Simulation summary

monoclinic SrLaCuTe3 (strontium lanthanum copper telluride) (P21/m); r2SCAN+rVV10; 5d orbital population per La atom (occupied states) 1.9; 4f orbital population per La atom (occupied states) 0.2; centroid of the occupied La 4f PDOS (E_VBM = 0) -1.56 eV; 3d orbital population per Cu atom (occupied states) 9.8; centroid of the occupied Cu 3d PDOS (E_VBM = 0) -2.07 eV; 5s orbital population per Te atom (occupied states) 1.7
yttrium aluminium monoclinic (YAM); r²SCAN; B/G 2.04; speed of sound (longitudinal) 7.24 km s⁻¹; speed of sound (transverse waves) 3.94 km s⁻¹; average speed of sound 4.40 km s⁻¹; characteristic Debye temperature Θ 549 K; κ_min 1.5 W m-1 K-1
tetragonal intermetallic Ca4LaPd5 (P4/mmm); r²SCAN; colour parameter L* 82; redness (a*) -2; b* coordinate in CIELAB colour space 16; C* (CIELAB color) 16
γ-Mg17Al12; r²SCAN; Bader volume averaged over Mg sites 8.3 Å3; Bader volume averaged over Al sites 35.9 Å3
tetragonal Ce3Ga4Cl (cerium gallium chloride) (I4/mcm); r²SCAN; saturation magnetic polarisation Js 0.20 T; spin polarisation at the Fermi level 42 %
Tl2Ni3PtSe6 (P-3m1); r²SCAN; minimum Ni–Se interatomic distance 2.34 Å; minimum Pt–Se interatomic distance 2.51 Å; minimum Tl–Ni interatomic distance 2.90 Å
trigonal Sc4C (scandium carbide) (P-3m1); r²SCAN; D(EF) 0.59 per eV per atom
orthorhombic intermetallic Mg3In3Sn2 (Pmmm); r²SCAN; Bader volume averaged over Mg sites 8.2 Å3; Bader volume averaged over In sites 30.4 Å3; Bader volume averaged over Sn sites 37.9 Å3